First-principles data

zinc-blende GaAs (F-43m), interstitial P, charge +1 by r²SCAN → on-site force constant of P (softest direction) 7.2 eV/Å², on-site force constant of P (intermediate direction) 12.6 eV/Å², on-site force constant of P (stiffest direction) 14.8 eV/Å²
aluminium nitride, interstitial phosphorus atom (P_i), net charge -1 e by PBEsol → on-site force constant of P (softest direction) 4.9 eV/Å², on-site force constant of P (intermediate direction) 27.4 eV/Å², on-site force constant of P (stiffest direction) 35.1 eV/Å²
aluminium antimonide, phosphorus-on-aluminum substitution (P_Al), neutral charge state by HSE06 (remark: its small supercell probably lowers the symmetry; from a small supercell, whose images affect the defect strongly) → on-site force constant of P (softest direction) 6.5 eV/Å², on-site force constant of P (intermediate direction) 6.9 eV/Å², on-site force constant of P (stiffest direction) 6.9 eV/Å²
wurtzite beryllium monoxide, phosphorus-on-oxygen substitution (P_O), electrically neutral, paramagnetic with 1 unpaired e⁻ by HSE06 (remark: its small supercell probably lowers the symmetry; from a small supercell, whose images affect the defect strongly) → on-site force constant of P (softest direction) 13.6 eV/Å², on-site force constant of P (intermediate direction) 26.8 eV/Å², on-site force constant of P (stiffest direction) 27.7 eV/Å²